Calculated properties

HgGeO3 (R32), -3% biaxial strain in the (0001) plane
functional: PBE+D3(BJ)
remark: doubtful
DOS within ~0.2 eV of E_F: 0.033 states/eV per atom

diindium tritelluride, 2D slab, -2% biaxial strain in its plane
functional: PBE+D2
DOS within ~0.2 eV of E_F: 0.392 states/eV per atom

platinum
functional: PBE
DOS within ~0.2 eV of E_F: 1.891 states/eV per atom
average v_F: 4.007 10⁵ m/s

CdI2-type platinum diselenide, -3% biaxial strain in the (0001) plane, other dimensions held
functional: MS2
DOS within ~0.2 eV of E_F: 0.196 states/eV per atom
average v_F: 4.784 10⁵ m/s

hexagonal InLa3 (No. 194), -2.4% biaxial strain in the (10-10) plane
functional: vdW-DF
DOS within ~0.2 eV of E_F: 1.456 states/eV per atom
E(ε) − E(0): 5.592 meV atom⁻¹
average in-plane stress (σ_xx + σ_yy)/2 (tensile > 0): -1.285 GPa

ZnAl2Te4, sheet
functional: PBEsol
DOS within ~0.2 eV of E_F: 0.209 states/eV per atom

fluorite-type cobalt disilicide, at 12 GPa
functional: SCAN
DOS within ~0.2 eV of E_F: 0.300 states/eV per atom
average v_F: 8.301 10⁵ m/s

monoclinic Sn2NiCoPd2Si2 (No. 6), on the lattice of Pd2CoNiGe2Si2
functional: PBE
DOS within ~0.2 eV of E_F: 0.252 states/eV per atom

orthorhombic Sn8CuAu (No. 21), +1% biaxial strain in the (001) plane
functional: rSCAN
DOS within ~0.2 eV of E_F: 0.426 states/eV per atom

ReZn (Pm-3m), on the lattice of MnZn
functional: WC
DOS within ~0.2 eV of E_F: 0.709 states/eV per atom
average v_F: 6.413 10⁵ m/s

orthorhombic W4Ta (No. 69)
functional: TPSS
DOS within ~0.2 eV of E_F: 0.396 states/eV per atom

WC-type molybdenum mononitride
functional: r2SCAN
DOS within ~0.2 eV of E_F: 0.531 states/eV per atom
average v_F: 6.469 10⁵ m/s

rhombohedral SnSSe (No. 160), on the lattice of WSSe
functional: r2SCAN+D3(BJ)
DOS within ~0.2 eV of E_F: 0.507 states/eV per atom
average v_F: 5.856 10⁵ m/s

tetragonal Ni2NH (No. 115)
functional: revTPSS
remark: doubtful
DOS within ~0.2 eV of E_F: 0.234 states/eV per atom

tetragonal Zn2HgPAs (No. 99)
functional: LDA
DOS within ~0.2 eV of E_F: 0.367 states/eV per atom

SrPbP (P-6m2), at 6 GPa
functional: r2SCAN
DOS within ~0.2 eV of E_F: 0.335 states/eV per atom
average v_F: 6.593 10⁵ m/s

orthorhombic Mo3V3Al2 (No. 25)
functional: LDA
DOS within ~0.2 eV of E_F: 1.019 states/eV per atom

trigonal Sn3SiGe4 (No. 156), +3% uniaxial strain along [0001]
functional: revPBE
DOS within ~0.2 eV of E_F: 0.199 states/eV per atom

orthorhombic Ni3PdFe2Mn2 (No. 47), -0.75% uniaxial strain along [010]
functional: PBE
DOS within ~0.2 eV of E_F: 1.079 states/eV per atom
spin polarization near E_F: -50.36 %
maximum site-projected spin moment: 3.371 Bohr magnetons
E(ε) − E(0): 0.222 meV atom⁻¹
stress along the uniaxial loading direction (positive for tension): -0.698 GPa

MoCoNiCu (I-4m2)
functional: PBE
DOS within ~0.2 eV of E_F: 0.819 states/eV per atom
average v_F: 2.733 10⁵ m/s

rhombohedral VScC2 (No. 166), -0.75% biaxial strain in the (0001) plane
functional: r2SCAN+rVV10
DOS within ~0.2 eV of E_F: 0.186 states/eV per atom
average v_F: 4.752 10⁵ m/s

PtNiGe (P63/mmc)
functional: r2SCAN+rVV10
DOS within ~0.2 eV of E_F: 0.571 states/eV per atom

Mn4HgPb (P-6m2), +1.2% biaxial strain in the (10-10) plane
functional: PBEsol
DOS within ~0.2 eV of E_F: 0.899 states/eV per atom
spin polarization near E_F: 15.45 %
maximum site-projected spin moment: 3.457 Bohr magnetons
average in-plane stress (σ_xx + σ_yy)/2 (tensile > 0): 1.762 GPa

MoB4 (Immm), -1% biaxial strain in the (001) plane
functional: r2SCAN
DOS within ~0.2 eV of E_F: 0.070 states/eV per atom

β-CoAl
functional: PBE
DOS within ~0.2 eV of E_F: 0.448 states/eV per atom
average v_F: 3.079 10⁵ m/s

monoclinic AlGaSb2 (No. 8), +3.38% shear strain between [100] and [010]
functional: PBE
DOS within ~0.2 eV of E_F: 0.404 states/eV per atom
average v_F: 9.125 10⁵ m/s
E(ε) − E(0): 3.618 meV atom⁻¹
τ: 1.368 GPa

trigonal GaBAsSb (No. 156)
functional: MS2
DOS within ~0.2 eV of E_F: 0.407 states/eV per atom
average v_F: 8.452 10⁵ m/s

AuGaOSe (Pmm2), at 2 GPa
functional: PBE+D4
DOS within ~0.2 eV of E_F: 0.409 states/eV per atom

monoclinic NiZr2P (No. 11)
functional: LDA
DOS within ~0.2 eV of E_F: 0.746 states/eV per atom

orthorhombic CoAgFe2 (No. 65), on the lattice of Fe2RhCo
functional: LDA
DOS within ~0.2 eV of E_F: 0.763 states/eV per atom
spin polarization near E_F: -49.52 %
maximum site-projected spin moment: 2.547 Bohr magnetons

CdTe (Fm-3m), on the lattice of MnTe
functional: LDA
DOS within ~0.2 eV of E_F: 0.358 states/eV per atom
average v_F: 8.263 10⁵ m/s

rhombohedral SnMnSe3 (No. 146), no spin
functional: PBEsol
DOS within ~0.2 eV of E_F: 0.801 states/eV per atom